First-principles data

Within revTPSS, Ca4Po3Te (Pm-3m) is found to have a mean atomic volume of 34.2 Å³/atom.

trigonal AlB7N8 (P3m1) (+1% biaxial strain in the (0001) plane) was studied in r2SCAN, where its mean atomic volume equals 6.6 Å³/atom.